DFT results

Crystal	System	Theory	Remark	Result
aqueous cleavage of the Hf-O bond of Hf(OH)3-OTi(OH)3 (a cluster model of doped or mixed HfO2) by acid hydrolysis with H3O⁺	3 further explicit waters, etchant at 1 mol/L, hydrolysis	ωB97M-V/SMD//B3LYP-D4	this method missed its lab check; includes the metal's uptake of water; the metal may hold too few waters; forms with a further bridge, which can be much lower, were left out	electronic energy of the reactant complex relative to the separated reactants -154.6 kJ/mol; electronic energy of the transition state relative to the separated reactants (Hf-O breaks) -83.9 kJ/mol; electronic energy of the product complex relative to the separated reactants -116.8 kJ/mol
the aqueous cleavage of the Zr-N bond of Zr(OH)3-NHZr(OH)3 (a cluster model of the oxidised surface of a nitride of Zr) by water	3 further explicit waters, in pure water, hydrolysis	ωB97M-V/SMD//B3LYP-D4	this method missed its lab check; includes the metal's uptake of water; the metal may hold too few waters; forms with a further bridge, which can be much lower, were left out	electronic energy of the reactant complex relative to the separated reactants -196.9 kJ/mol; electronic energy of the product complex relative to the separated reactants -235.7 kJ/mol
aqueous cleavage of the Si-N bond of SiF2-NH in the ring SiF2NH(SiH2NH)2 (a cluster model of silicon nitride) by F⁻	3 further explicit waters, etchant at 1 mol/L, associative path	ωB97M-V/SMD//B3LYP-D4	this method missed its lab check	electronic energy of the reactant complex relative to the separated reactants -34.9 kJ/mol; electronic energy of the first transition state relative to the separated reactants (Si-O forms and H transfer) -6.1 kJ/mol; electronic energy of the first intermediate relative to the separated reactants (adduct) -47.9 kJ/mol; electronic energy of the second transition state relative to the separated reactants (2 H transfers) -11.8 kJ/mol; electronic energy of the second intermediate relative to the separated reactants (adduct) -71.3 kJ/mol; electronic energy of the third transition state relative to the separated reactants (Si-F forms) -35.9 kJ/mol
reaction Al(OH)2(H2O)-OAl(OH)2(H2O) + HO2⁻ (aq, Al-O cleavage, anion O-O bond kept, Al2O3 cluster model)	3 further explicit waters, etchant at 1 mol/L, a path on which the metal first binds the new group	ωB97M-V/SMD//B3LYP-D4	this method missed its lab check; includes the metal's uptake of water; the metal may hold too few waters; forms with a further bridge, which can be much lower, were left out	electronic energy of the reactant complex relative to the separated reactants -146.5 kJ/mol; electronic energy of the first transition state relative to the separated reactants (Al-O forms) -105.1 kJ/mol; electronic energy of the first intermediate relative to the separated reactants (with the bond whole and a new group other than water on the metal) -103.6 kJ/mol; electronic energy of the second transition state relative to the separated reactants (2 H transfers) -98.7 kJ/mol; electronic energy of the second intermediate relative to the separated reactants (with the bond whole and a new group other than water on the metal) -125.9 kJ/mol; electronic energy of the third transition state relative to the separated reactants (3 H transfers) -87.7 kJ/mol
attack of aqueous F⁻, accompanied by NH4⁺, on SiO2 (modeled by the Si(OSiH3)3-OH cluster) with rupture of the Si–O bond	3 further explicit waters, etchant at 1 mol/L, its parts already together, associative path	ωB97M-V/SMD//B3LYP-D4	this method missed its lab check	electronic energy of the reactant complex relative to the separated reactants -49.9 kJ/mol; electronic energy of the first transition state relative to the separated reactants (Si-F forms) -35.6 kJ/mol; electronic energy of the first intermediate relative to the separated reactants (adduct) -56.6 kJ/mol; electronic energy of the second intermediate relative to the separated reactants (adduct) -15.6 kJ/mol; electronic energy of the third transition state relative to the separated reactants (Si-O breaks) -1.9 kJ/mol; electronic energy of the product complex relative to the separated reactants -55.8 kJ/mol
the aqueous cleavage of the Si-O bond of Si(OH)2-O in the ring Si(OH)2O(Si(OH)2O)2 (a cluster model of strained SiO2) by H3PO4	3 further explicit waters, etchant at 1 mol/L, associative path	ωB97M-V/SMD//B3LYP-D4	this method missed its lab check	electronic energy of the reactant complex relative to the separated reactants -73.1 kJ/mol; electronic energy of the first transition state relative to the separated reactants (Si-O forms and H transfer) -17.8 kJ/mol; electronic energy of the intermediate relative to the separated reactants (adduct) -39.8 kJ/mol; electronic energy of the second transition state relative to the separated reactants (Si-O breaks and 3 H transfers) -2.3 kJ/mol; electronic energy of the product complex relative to the separated reactants -59.7 kJ/mol
the aqueous cleavage of the Si-N bond of Si(NH2)2F-NHSiH3 (a cluster model of silicon nitride) by OH⁻	4 further explicit waters, etchant at 1 mol/L, associative path	ωB97M-V/SMD//B3LYP-D4	this method missed its lab check	electronic energy of the reactant complex relative to the separated reactants -43.4 kJ/mol; electronic energy of the first transition state relative to the separated reactants (Si-O forms) -12.2 kJ/mol; electronic energy of the first intermediate relative to the separated reactants (adduct) -97.5 kJ/mol; electronic energy of the second transition state relative to the separated reactants (H transfer) -54.1 kJ/mol; electronic energy of the second intermediate relative to the separated reactants (adduct) -57.4 kJ/mol; electronic energy of the third transition state relative to the separated reactants (Si-N breaks and H transfer) -53.7 kJ/mol
OH⁻ attack on a Si(CH3)3-NHSiH3 cluster representing SiCN with Si–N bond rupture in aqueous medium	3 further explicit waters, etchant at 1 mol/L, associative path	ωB97M-V/SMD//B3LYP-D4	this method missed its lab check	electronic energy of the reactant complex relative to the separated reactants -29.7 kJ/mol; electronic energy of the first transition state relative to the separated reactants (Si-O forms) 18.2 kJ/mol; electronic energy of the intermediate relative to the separated reactants (adduct) 12.7 kJ/mol; electronic energy of the second transition state relative to the separated reactants (Si-N breaks and H transfer) 24.5 kJ/mol; electronic energy of the product complex relative to the separated reactants -74.3 kJ/mol
HF-induced Ge-Ge bond breaking in Ge(GeH3)3-GeH3 (a germanium cluster model) in water	3 further explicit waters, etchant at 1 mol/L, direct path with no adduct	ωB97M-V/SMD//B3LYP-D4	this method missed its lab check	electronic energy of the reactant complex relative to the separated reactants -25.5 kJ/mol; electronic energy of the transition state relative to the separated reactants (Ge-F forms, Ge-Ge breaks and 4 H transfers) 129.0 kJ/mol; electronic energy of the product complex relative to the separated reactants 1.5 kJ/mol
reaction Si(SiH3)F2-SiH3 + HF (Si-Si cleavage, aqueous, Si cluster model)	4 further explicit waters, etchant at 1 mol/L, associative path	ωB97M-V/SMD//B3LYP-D4	this method missed its lab check	electronic energy of the reactant complex relative to the separated reactants -32.1 kJ/mol; electronic energy of the first transition state relative to the separated reactants (Si-F forms and H transfer) -31.6 kJ/mol; electronic energy of the intermediate relative to the separated reactants (adduct) -52.2 kJ/mol; electronic energy of the second transition state relative to the separated reactants (Si-Si breaks and 2 H transfers) 23.1 kJ/mol; electronic energy of the product complex relative to the separated reactants -166.0 kJ/mol
the aqueous oxidation of the Si-Si bond of Si(OH)3-SiH3 (a cluster model of silicon) by HO2⁻	1 further explicit water, etchant at 1 mol/L, multistep oxidation	ωB97M-V/SMD//B3LYP-D4	this method missed its lab check; with so few waters the separated reactants lie too high, so the etchant seems too reactive	electronic energy of the reactant complex relative to the separated reactants -77.8 kJ/mol; electronic energy of the first transition state relative to the separated reactants (Si-O forms) -54.5 kJ/mol; electronic energy of the intermediate relative to the separated reactants (adduct) -77.5 kJ/mol; electronic energy of the second transition state relative to the separated reactants (Si-O forms, Si-Si breaks, O-O breaks and H transfer) -47.1 kJ/mol; electronic energy of the product complex relative to the separated reactants -623.2 kJ/mol
Si-H bond oxidation by HO2⁻ in water (Si cluster model SiH(SiH3)2-H)	3 further explicit waters, etchant at 1 mol/L, multistep oxidation	ωB97M-V/SMD//B3LYP-D4	this method missed its lab check	electronic energy of the reactant complex relative to the separated reactants -29.3 kJ/mol; electronic energy of the first transition state relative to the separated reactants (Si-O forms) -27.2 kJ/mol; electronic energy of the intermediate relative to the separated reactants (adduct) -34.7 kJ/mol; electronic energy of the product complex relative to the separated reactants -463.8 kJ/mol
H3PO4-mediated splitting of the Ti–O bond in the Ti(OH)3-OSi(OH)3 cluster model of titanium silicate in aqueous media	3 further explicit waters, etchant at 1 mol/L, a path on which the metal first binds the new group	ωB97M-V/SMD//B3LYP-D4	this method missed its lab check; includes the metal's uptake of water; the metal may hold too few waters; forms with a further bridge, which can be much lower, were left out	electronic energy of the reactant complex relative to the separated reactants -76.8 kJ/mol; electronic energy of the first transition state relative to the separated reactants (Ti-O forms) -74.6 kJ/mol; electronic energy of the first intermediate relative to the separated reactants (with the bond whole and a new group other than water on the metal) -107.3 kJ/mol; electronic energy of the second transition state relative to the separated reactants (H transfer) -63.0 kJ/mol; electronic energy of the second intermediate relative to the separated reactants (with the bond whole and a new group other than water on the metal) -74.9 kJ/mol; electronic energy of the third transition state relative to the separated reactants (Ti-O breaks) -64.6 kJ/mol
Si–O bond cleavage by HF in the low-k organosilicate cluster model Si(CH3)(OH)2-OSi(OH)3 in aqueous solution	3 further explicit waters, etchant at 1 mol/L, associative path	ωB97M-V/SMD//B3LYP-D4	this method missed its lab check	electronic energy of the reactant complex relative to the separated reactants -56.0 kJ/mol; electronic energy of the first transition state relative to the separated reactants (Si-F forms) 2.5 kJ/mol; electronic energy of the intermediate relative to the separated reactants (adduct) -20.3 kJ/mol; electronic energy of the second transition state relative to the separated reactants (Si-O breaks and H transfer) -13.9 kJ/mol; electronic energy of the product complex relative to the separated reactants -65.4 kJ/mol
oxidative attack of Cl2 on the In–As bond of the In(OH)2(H2O)–AsH2 cluster model of InAs in water	3 further explicit waters, etchant at 1 mol/L, multistep oxidation	ωB97M-V/SMD//B3LYP-D4	this method missed its lab check; includes the metal's uptake of water; the metal may hold too few waters	electronic energy of the reactant complex relative to the separated reactants -66.4 kJ/mol; electronic energy of the first transition state relative to the separated reactants (In-Cl forms, As-Cl forms and Cl-Cl breaks) -44.6 kJ/mol; electronic energy of the intermediate relative to the separated reactants (with the bond whole and a new group other than water on the metal after the oxidant has split) -333.9 kJ/mol; electronic energy of the second transition state relative to the separated reactants (In-As breaks and 3 H transfers) -307.1 kJ/mol; electronic energy of the product complex relative to the separated reactants -400.4 kJ/mol
the aqueous cleavage of the Si-N bond of Si(NH2)2F-NHSiH3 (a cluster model of silicon nitride) by HO2⁻ (keeping its O-O bond)	3 further explicit waters, etchant at 1 mol/L, associative path	ωB97M-V/SMD//B3LYP-D4	this method missed its lab check	electronic energy of the reactant complex relative to the separated reactants -43.9 kJ/mol; electronic energy of the first transition state relative to the separated reactants (Si-O forms) -32.8 kJ/mol; electronic energy of the first intermediate relative to the separated reactants (adduct) -86.5 kJ/mol; electronic energy of the second transition state relative to the separated reactants (H transfer) -43.8 kJ/mol; electronic energy of the second intermediate relative to the separated reactants (adduct) -46.7 kJ/mol; electronic energy of the third transition state relative to the separated reactants (Si-N breaks) -29.9 kJ/mol